r2SCAN+rVV10//rev-vdW-DF2 run on reaction Ir(MeCp)(chd)* + O* → Ir(chd)* + cyclo[C(CH3)(O)CHCHCHCH]* on Ir(211), chd: 1,3-cyclohexadiene (remark: the same calculation in rev-vdW-DF2 missed its lab check; the saddle is only one stage's, and another may be higher; a much lower path may exist; DFT didn't follow the whole path) finished: E_a relative to separately adsorbed reactants = 4.20 eV
transition-state theory on HSE06-D3(BJ)//r2SCAN+rVV10 run on hydroxylated monoclinic ZrO2(-111), with 4.5 bridging OH per nm², aniline adsorbed, 1.33 nm² cell, gas at 10 Pa (remark: not checked against measurements; includes a rearrangement of the surface) finished: log10(θ) at adsorption-desorption equilibrium for the intact molecule, 250 °C, reactions ignored = 0.0